First-principles data

Sc4MoWN8 [F222] | r2SCAN meta-GGA | hole eff. mass (directional harmonic avg.): 0.932 m₀ | mixing energy relative to Sc2WN4 and Sc2MoN4 in the Fddd structure: 0.096 meV per atom
Rb2AgAlI6 [Fm-3m] | r2SCAN meta-GGA (remark: doubtful) | hole eff. mass (directional harmonic avg.): 0.822 m₀
Mg2Cd2HgTe5 [R3m] | DFT-LDA | hole eff. mass (directional harmonic avg.): 0.129 m₀
RbNaCd2P2 [P4mm] | MS1 (remark: doubtful) | hole eff. mass (directional harmonic avg.): 0.567 m₀
MgZnCdSe2Te [P1] | r2SCAN meta-GGA (remark: doubtful) | hole eff. mass (directional harmonic avg.): 0.345 m₀
Ag2Sc2SSe3 [C2] | GGA-PBEsol | hole eff. mass (directional harmonic avg.): 1.134 m₀ | highest Gamma-point phonon wavenumber of the calculated cell: 344.3 cm^-1
CaTlSeCl [R3m] | r2SCAN+rVV10 | hole eff. mass (directional harmonic avg.): 0.701 m₀
Mg5AsP7 [Cm] | DFT-LDA (remark: doubtful: the gap is so narrow that the bands may be inverted) | hole eff. mass (directional harmonic avg.): 0.453 m₀
Sr2Ti2SnO8 [C2/m] | mTASK | hole eff. mass (directional harmonic avg.): 1.864 m₀
Rb2LuGaCl6 [R-3] | DFT-LDA (remark: doubtful) | hole eff. mass (directional harmonic avg.): 0.796 m₀
CaMg2H6 [P4/mmm] | vdW-DF-C09 | hole eff. mass (directional harmonic avg.): 0.563 m₀
ScInZnSe3 [Cmcm] | r2SCAN meta-GGA | hole eff. mass (directional harmonic avg.): 0.786 m₀